First-principles data

r2SCAN+rVV10 gives the etch step (*O)SiF3 + HF(g) + H2O(g) → *OH + H2O(g) + SiF4(g) (HF breaking the last Si-O back bond, with H2O as the proton's relay; once the site has reacted with 2 HF) on α-cristobalite SiO2(101) with 4.9 NH2 per nm² (1.63 nm² cell) (remark: this method missed its lab check on barriers; a better way to the gas may need less; a higher saddle may lie on the way; a lower path may exist; a proton is already shared or passed in the adsorbed state; the saddle covers only a later part of the step; the surface is metastable, as it has a lower form) an overall energy barrier (largest increase from any state to a subsequent one, including desorption) of 1.45 eV.

rev-vdW-DF2//r2SCAN+rVV10 predicts that the ligand transfer F* + SiHCl(CH3)2 → Cl* + SiHF(CH3)2, which hands Cl to a top Hf atom (originally bonded to 6 F) on amorphous HfOF2 (1.39 nm² cell) (remark: r2SCAN+rVV10 missed its lab check on barriers; a higher saddle may lie on the way; a more strongly bound state lies off this path; one site of one small amorphous model; the barrier may be largely the molecule's release from another site) has an overall barrier including desorption (largest rise from any state to a later one) of 0.90 eV.